DFT results

Sc4MgIn3 (space group I4/mmm), no spin
functional: DFT-r2SCAN
formation energy: -0.44 eV per atom

Ni4InSb (space group P-6m2)
functional: r2SCAN+rVV10
magnetic moment per atom: 0.00 μB per atom

B2 FeRh (space group Pm-3m), (210) surface
functional: DFT-r2SCAN
surface energy per unit area: 2.38 J/m2

Sr2BeSi2O7(100) (space group P-421m)
functional: DFT-r2SCAN
surface energy per unit area: 1.20 J/m2

HgZn4S5 (space group R3m)
functional: derived from AMSET without the carriers' screening of phonons (r2SCAN's bands fitted to HSE06's, with spin-orbit coupling), and from the phonons' Boltzmann equation (r2SCAN+rVV10)
maximum p-type thermoelectric figure of merit at 600 K (κL scaled from 300 K): 0.204

CaYO2(O2) (space group Cm)
functional: DFT-r2SCAN
remark: without LO-TO splitting
top zone-centre optical mode: 1198 cm^-1

Cd3PI2Cl (space group Pm)
functional: r2SCAN+rVV10
D_calc: 4.93 g cm⁻³
formation energy ΔEcp relative to the most competing phases: 36 meV per atom
crystal binding energy relative to isolated atoms: 2.31 eV per atom

CaLaAlO4 (space group Cmcm)
functional: DFT-r2SCAN
formation energy: -3.47 eV per atom